Calculated properties

In<sub>2</sub>Ga<sub>3</sub>As<sub>2</sub>Bi<sub>3</sub> in Imm2 by DFT (r2SCAN) → longest In–neighbour distance in the first coordination sphere 2.872 angstrom
CuAuNiSn2 in P3m1 by HISS (remark: without LO-TO splitting) → maximum zone-center phonon frequency (no LO-TO splitting) 216 1/cm
AgCuAu<sub>2</sub>Sn<sub>2</sub> in Immm, under uniaxial strain of +1% in the [100] direction by AM05 → volume per atom 18.9 A^3/atom
Mo3Ir2 in P4/mmm by DFT (r2SCAN) → volume per atom 15.1 A^3/atom
C<sub>12</sub>H<sub>12</sub>CrO<sub>6</sub> in R3, at 0.5 GPa by r2SCAN+D3(BJ) → change in cell volume -3.493 %
CsMnOsO6 in P-31m by DFT (r2SCAN) → formation energy from the elements -1.36 eV per atom
Mg<sub>4</sub>Bi<sub>3</sub>SbO<sub>14</sub> in C2/m by DFT (r2SCAN) → formation energy from the elements -1.66 eV per atom
CN in Pnnm by vdW-DF-cx → computed minimum vertical band gap 4.615 eV
BaIrPtO6 in P312, -0.5% biaxial strain in the (0001) plane by M06-SX → computed electronic band gap 1.45 eV
La<sub>3</sub>Rh<sub>4</sub>Ge<sub>4</sub> in Immm, biaxially strained by +3% in the (001) plane by PET-OMAD-S (machine-learned potential) → total energy per atom referenced to zero strain 12.49 meV/atom, average in-plane normal stress (+ tensile, − compressive) 3.215 GPa
HfWSi<sub>2</sub>C<sub>4</sub> in P3m1, P3m1 site ordering, fraction of unlike pairs = 30% by WC (remark: doubtful: it includes the strain energy of another functional's geometry) → formation energy from the elements 0.14 eV per atom
MoPt2 in Immm, at 12 GPa by rev-vdW-DF2 → computed electronic band gap 0.00 eV